Task: estimate the GFN1-xTB (tight binding) result for MoCo2NiSi5 (No. 8) (+1% uniaxial strain along [001]).
Answer: E_strain 0.399 meV atom⁻¹ and σ (uniaxial, tension positive) 0.671 GPa

Task: estimate the evGW0@r²SCAN result for Cu2CdSiS3Se (No. 8).
Answer: computed minimum direct band gap 1.683 eV

Task: estimate the PBEsol result for LaNbO4 (lanthanum orthoniobate) (No. 141).
Answer: Hill shear modulus 34.99 GPa, VRH Young's modulus 95.43 GPa, elastic tensor component C11 200.4 GPa, elastic tensor component C12 50.79 GPa and elastic tensor component C13 76.45 GPa

Q: What does HSE06+D3(BJ) give for C6H8N2O2 (No. 14) (+2.4% biaxial strain in the (001) plane, other dimensions held)?
A: The computed band-gap energy is 3.28 eV.